Calculated properties

formula	symmetry	case	method	remark	result
InGaZnO4 in the amorphous state	-	O atom (neighbours Ga at 1.87 Å (which has 4 O), Zn at 1.95 Å (4 O), Zn at 2.24 Å (5 O), In at 2.26 Å (6 O); 2.58 Å from the defect) at an O vacancy (charge +2; the missing O was bonded to 1 In, 1 Ga and 2 Zn; nearest metals Zn at 2.2 Å, Zn at 2.4 Å, Ga at 2.5 Å, In at 2.6 Å and Ga at 3.5 Å)	LAK with a full core hole on r2SCAN geometries	such values missed their lab check; a learned potential made the glass	shift of the onset of the O K-edge absorption (relative to the same atom without the defect) -0.39 eV; shift of the centroid of the O K-edge absorption (relative to the same atom without the defect) -0.12 eV
regular Hf atom (as a self-trapping site) near the interface of amorphous HfO2 on amorphous In3GaZn2O8	-	2.4 Å into the amorphous HfO2 from interface 1, at a site bonded to 6 O, Fermi level at the VBM of amorphous In3GaZn2O8	r2SCAN	one site in one model; not checked against measurements	formation energy from the neutral site as built (charge 0) 0.00 eV
Si₂Ge≡Si• centre near the interface of SiO2 on Si0.75Ge0.25(110) pseudomorphically strained to Si	-	0.8 Å into the Si0.75Ge0.25 from interface 2, total charge 0, reaction: Si• + HF → Si-F + H	r2SCAN+rVV10	one path at one site in one model; the released atom ends up bonded, not free; not checked against measurements	energy of the initial state relative to the neutral dangling bond alone and HF in the gas -0.26 eV; energy of the transition state relative to the neutral dangling bond alone and HF in the gas 1.07 eV; energy of the final state relative to the neutral dangling bond alone and HF in the gas -0.22 eV
clean GaP(001) with the (2×4) mixed-dimer reconstruction	-	reaction Ga(C2H5)3(g) → Ga(C2H5)2* + C2H5* (dissociative adsorption; Ga(C2H5)2 goes to the P atom and C2H5 to the Ga atom) at the two atoms of one dimer (bare Ga and bare P), cell cross-section 2.36 nm² parallel to the surface	r2SCAN+rVV10	this method missed its lab check on barriers	activation barrier (from the adsorbed state) 0.45 eV; transition-state energy (relative to the separated reactants) -0.71 eV; reverse barrier 0.90 eV; overall barrier (largest rise from any state to a later one) 0.45 eV
amorphous Ga-Zn-O with Ga:Zn = 2:1	-	O atom (bonded to 2 Ga and 1 Zn; to 2 Ga without the defect; 3.54 Å from the defect) at interstitial H (charge -1; as H on metal; nearest metals Ga at 1.6 Å, Zn at 2.1 Å, Ga at 2.3 Å, Ga at 2.9 Å and Ga at 3.1 Å)	r2SCAN	not checked against measurements; a learned potential made the glass; usually not the lowest form at this charge; includes a lasting rearrangement of the glass; without the cell's charged background, about 0.2 eV higher per unit of positive charge; with the core hole its sign may differ	initial-state O 1s binding-energy shift (relative to its element's mean in the defect-free film) -0.64 eV; initial-state O 1s binding-energy shift (relative to the same atom without the defect) 0.30 eV
pristine Rh(111)	-	C atom (in C5H4; bonded to 2 C, and to 3 Rh of the surface) of the adsorbed product of the step C5H5* → C5H4* + H* (earlier: Cp is adsorbed alone), adsorbed at a surface density of 1.01 × 10¹⁴ per cm²	r2SCAN on r2SCAN+rVV10 geometries	the product may have lower forms	Bader charge of C (ground state) -0.20 e; Bader charge of C (with the core hole, counting its charge) -0.97 e; adsorbate's gain of Bader electrons with the core hole (which overstates the charge transfer) 1.04
Nb	Im-3m, no. 229	shear plane (112), shear direction [11-1], remaining stresses zero	r2SCAN	this method missed its lab check; the structure may change to another form before the highest stress; in r2SCAN an instability sets in before the peak	ideal shear strength (first peak of the true stress) 14.0 GPa; ratio of the ideal strength to the shear modulus 0.578
aqueous conversion of [Bi(C4H3O6)(H2O)3] (roughly octahedral, singlet, ligand bound by 1 alcohol O and 2 carboxyl O, protonated at alcohol O) to [Bi(C4H3O6)(H2O)4] (capped trigonal prismatic, singlet, ligand bound by 1 alcohol O and 2 carboxyl O, protonated at alcohol O)	-	balanced by liquid water; ligand, in any protonation state: L-tartrate	r2SCAN-D4/SMD//B3LYP-D4 with no outer waters	not checked against measurements	standard Gibbs energy change at 25 °C 3.2 kJ/mol